an N vacancy with added 2 F near the interface of Al2O3 on Al0.25Ga0.75N(0001), 1.5 Å into the Al0.25Ga0.75N from interface 1, the Ga face, (0001), of Al0.25Ga0.75N against Al2O3 by HSE06 (remark: one site in one model; the defect moves or rebonds away from this site; includes a wider rearrangement of the stack; not checked against measurements) → passivation energy gain relative to 2 free F atoms (positive = bound), for charge +1 both with and without the added atoms 8.33 eV, E_bind (positive = bound) referenced to 2 F atoms in vacuum, E_F = (E_VBM + E_CBM)/2 of Al0.25Ga0.75N 8.33 eV
S vacancy with 2 F atoms added near the interface between amorphous Al2O3 and monolayer MoS2, d = 1.5 Å from interface 1 into ML MoS2 by r²SCAN+rVV10 (remark: one site in one model; includes a wider rearrangement of the stack; its depth differs with its charge; not checked against measurements) → passivation energy gain relative to 2 free F atoms (positive = bound), for charge 0 both with and without the added atoms 8.39 eV, binding energy (positive if bound) relative to 2 free F atoms (Fermi level at the VBM of monolayer MoS2) 8.39 eV, binding energy (positive if bound) relative to 2 free F atoms (Fermi level at mid-gap of monolayer MoS2) 8.39 eV
O vacancy with added 2 F near the interface of HfO2/SiO2 on Si(001) (model 2), 0.0 Å deep in Si, interface 1, top SiO2/Si(001) interface by HISS (remark: one site in one model; not checked against measurements) → passivation energy gain relative to 2 free F atoms (positive = bound), for charge 0 both with and without the added atoms 9.78 eV, E_b relative to 2 isolated F atoms (E_b > 0 if bound), E_F at the valence band maximum of Si 9.78 eV, binding energy vs. 2 free F atoms (bound if > 0), Fermi energy at the centre of the Si gap 9.78 eV, energy gained on binding 2 isolated fluorine atoms, Fermi level at the CBM of Si 9.78 eV